Calculated properties

When the (11-20) surface plane of MgZnSSe (R3m) (4.0 Å film) is calculated with r2SCAN, the valence band maximum below the vacuum level is 6.56 eV.

When the (010) surface of HfSnO4 (P21/m) (7.0 Å film) is calculated with r2SCAN, the valence band maximum below the vacuum level is 7.52 eV.

We ran PBE+D3(BJ) on the (11-20) surface of In2PAs (R3m) (6.4 Å film) and found that its valence band maximum below the vacuum level is 4.88 eV.

We ran revPBE on the V_Se^{×} defect (next to 3 Bi) in a sheet of Bi3SbSe3Te3 (20-atom cell) and found that its valence band maximum below the vacuum level is 4.84 eV.

We ran HSE06@PBE on the (11-20) surface plane of Ga2AlP3 (P3m1) (5.8 Å film) and found that its valence band maximum below the vacuum level is 5.96 eV.

When the (11-20) surface plane of ZnSiPAs (R3m) (5.8 Å film) is calculated with PBE+D3, the valence band maximum below the vacuum level is 5.01 eV.

When the (001) surface of SrI2 (Pnma) (4.3 Å film) is calculated with PBE0@PBE, the valence band maximum below the vacuum level is 7.50 eV.

We ran r2SCAN on the (101) surface plane of NaGaTe2 (I4/mcm) (15.5 Å film) and found that its valence band maximum below the vacuum level is 5.12 eV.

When the (010) surface plane of β-TaNO (P2_1/c) (5.1 Å film) is calculated with HSE06@PBE, the valence band maximum below the vacuum level is 4.11 eV.

When an ultrathin sheet of WMoS2Te2 (Cm) (2 layers) is calculated with r2SCAN+D3(BJ) (remark: doubtful), the valence band maximum below the vacuum level is 3.30 eV.

When a vanadium substitutional on Mo in a sheet of molybdenum(IV) selenide (25% V) is calculated with r2SCAN, the valence band maximum below the vacuum level is 5.60 eV.

When the (10-10) surface of 4H-SiC (P63mc) (10.7 Å film, hydrogen-capped) is calculated with HSE06@PBE, the valence band maximum below the vacuum level is 5.61 eV.

We ran LAK on the (010) surface of SnSiO4 (Cmmm) (6.4 Å film) and found that its valence band maximum below the vacuum level is 7.91 eV.

We ran rev-vdW-DF2 on a sheet of CdMnCl4 (P2/m) (2 layers) and found that its valence band maximum below the vacuum level is 6.57 eV.

We ran PBEsol on the (11-20) surface plane of CdHgSTe (R3m) (4.4 Å film) and found that its valence band maximum below the vacuum level is 5.46 eV.

We ran HSE06@PBE on the (11-20) surface plane of HfSiC2 (P3m1) (5.0 Å film) and found that its valence band maximum below the vacuum level is 3.99 eV.

When an ultrathin sheet of Sn3GeSe8 (P-3m1) (1 layer) is calculated with HSE03, the valence band maximum below the vacuum level is 6.27 eV.

When an ultrathin sheet of Bi2Sb2SeSTe4 is calculated with PW91 (remark: doubtful), the valence band maximum below the vacuum level is 5.90 eV.

We ran r2SCAN+D3(BJ)-ATM on the (110) surface plane of Sc3InN4 (P4/mmm) (11.4 Å film) and found that its valence band maximum below the vacuum level is 4.04 eV.

We ran HSE06@PBE on the (100) surface of IrSbTe (Pca21) (9.6 Å film) (remark: doubtful: the step to a band edge, which was taken from another method's bands, may not hold here) and found that its valence band maximum below the vacuum level is 5.08 eV.

When the (11-20) surface of In4GaP3As2 (R3m) (4.2 Å film) is calculated with PBEsol, the valence band maximum below the vacuum level is 5.32 eV.

We ran HSE06@PBE on the (100) surface plane of BiAlO3 (C2/m) (11.8 Å film) and found that its valence band maximum below the vacuum level is 6.90 eV.

When a slab model of the (110) surface of gallium(III) antimonide (about 13 Å thick) is calculated with PBEsol, the valence band maximum below the vacuum level is 4.53 eV.

When an ultrathin sheet of germanium disulphide (P4_2/nmc) (1 layer) is calculated with PBEsol+D3, the valence band maximum below the vacuum level is 5.60 eV.

When the (110) surface plane of zinc-blende gallium mononitride (F-43m) (9.5 Å film) is calculated with PBE0@PBE, the valence band maximum below the vacuum level is 6.93 eV. When GaN (P63mc) is measured, the ionisation energy is 7.5 eV (p-type; sum of electron affinity and band gap).

When the (0001) surface plane of alpha-quartz silicon(IV) oxide (9.1 Å film) is calculated with PBEsol, the valence band maximum below the vacuum level is 8.40 eV. In experiments on SiO2 (amorphous), the ionisation energy is 9.4 eV.

When the (11-20) surface plane of CdZnSe2 (P3m1) (8.2 Å film) is calculated with PBEsol+D3(BJ), the valence band maximum below the vacuum level is 5.84 eV.

We ran PW91 on the (010) surface plane of Cd3ZnSe2Te2 (Cm) (11.1 Å film) and found that its valence band maximum below the vacuum level is 5.46 eV.

We ran optB88-vdW on a sheet of 24H-CdI2 (P3m1) (3 layers) and found that its valence band maximum below the vacuum level is 6.49 eV.

When the (11-20) surface plane of KNaI2 (R-3m) (9.4 Å film) is calculated with HSE06, the valence band maximum below the vacuum level is 6.24 eV.

We ran PBE+D3(BJ) on an ultrathin sheet of alpha-tin(II) oxide (2 layers) and found that its valence band maximum below the vacuum level is 4.52 eV. In experiments on SnO (P4/nmm), the ionisation energy is 4.65 eV (film, p-type, measured in air, photoelectron spectroscopy in air).

When the (001) surface plane of germanium (5.7 Å film, hydrogen-capped) is calculated with LDA, the valence band maximum below the vacuum level is 5.13 eV.